Simulation summary

Sc2Co2Zn [No. 71]; LDA (remark: doubtful: it includes the strain energy of another functional's geometry); ΔEf: -0.40 eV atom⁻¹
Zr2PdNi3Al2 [P3m1]; PBEsol; ΔEf: -0.68 eV atom⁻¹
cubic perovskite lead hafnate; SevenNet-0 (machine-learned potential); ΔEf: -2.58 eV atom⁻¹
MnCo2PtNi4 [P4/mmm]; HSE06 (remark: doubtful: it includes the strain energy of another functional's geometry); ΔEf: -0.17 eV atom⁻¹
ZrTe (zirconium monotelluride) [No. 225]; SCAN; ΔEf: -0.55 eV atom⁻¹
Cu2ZnSiSSe3 [No. 8], Cm site ordering, fraction of unlike pairs = 50%; r2SCAN; ΔEf: -0.53 eV atom⁻¹
Li2LaYS4 [No. 119]; PBEsol; ΔEf: -1.87 eV atom⁻¹
LaPdP [No. 194]; PBEsol; ΔEf: -1.34 eV atom⁻¹
Cu4Sn [No. 166]; TM (remark: doubtful: it includes the strain energy of another functional's geometry); ΔEf: 0.26 eV atom⁻¹
NbIrCo2 [No. 38]; PBEsol; ΔEf: -0.31 eV atom⁻¹
TiTa3Si2C6 [No. 156]; LDA (remark: doubtful: it includes the strain energy of another functional's geometry); ΔEf: 0.02 eV atom⁻¹
ordered SnSe0.5Te0.5 [No. 31]; rev-vdW-DF2; ΔEf: -0.37 eV atom⁻¹
Cd3Hg2Se4Te [No. 44]; r2SCAN; ΔEf: -0.51 eV atom⁻¹
MgHf4Co5 [P4/mmm]; MACE-MPA-0 (machine-learned potential); ΔEf: -0.34 eV atom⁻¹
La2PtO4 [I4/mmm]; PBEsol; ΔEf: -2.29 eV atom⁻¹
WMo3S2Se6 [No. 156]; rev-vdW-DF2; ΔEf: -0.73 eV atom⁻¹
Ba2MgB2O6 [No. 166]; PBEsol; ΔEf: -2.88 eV atom⁻¹
TiAuIn2 [No. 123]; HSE06 (remark: doubtful: it includes the strain energy of another functional's geometry); ΔEf: -0.24 eV atom⁻¹
TaO (tantalum monoxide) [No. 119]; HSE06 (remark: doubtful: it includes the strain energy of another functional's geometry); ΔEf: -1.34 eV atom⁻¹
In2Sc3Ga2N7 [No. 107]; rMS-RPBEl (remark: doubtful: it includes the strain energy of another functional's geometry); ΔEf: -0.56 eV atom⁻¹
BaSnS3 [No. 63]; PBEsol; ΔEf: -1.13 eV atom⁻¹
chalcopyrite copper indium telluride; LDA; ΔEf: -0.14 eV atom⁻¹ [observed: formation enthalpy = -107.1 kJ/mol]
CaAuCd3 [No. 107]; HSE06; ΔEf: -0.34 eV atom⁻¹
SrYMg4Co2 [No. 38]; PBEsol; ΔEf: 0.07 eV atom⁻¹
WSnS2Se2 [No. 164]; mBEEF (remark: doubtful: it includes the strain energy of another functional's geometry); ΔEf: -0.20 eV atom⁻¹
Au9InSn2 [No. 123]; PET-OMat-S (machine-learned potential); ΔEf: -0.05 eV atom⁻¹
Fe8Co4GaGe3 [P-43m]; r2SCAN; ΔEf: -0.11 eV atom⁻¹
La2O2Cl5 [No. 65]; HSE06 (remark: doubtful: it includes the strain energy of another functional's geometry); ΔEf: -1.70 eV atom⁻¹
Pt3CuAl4 [No. 47]; PBEsol; ΔEf: -0.79 eV atom⁻¹
TiWAl6 [No. 12]; r2SCAN; ΔEf: -0.33 eV atom⁻¹
K2PdH6 [Fm-3m]; LDA; ΔEf: -0.38 eV atom⁻¹
Zn4CdS4Te [No. 87]; r2SCAN; ΔEf: -0.52 eV atom⁻¹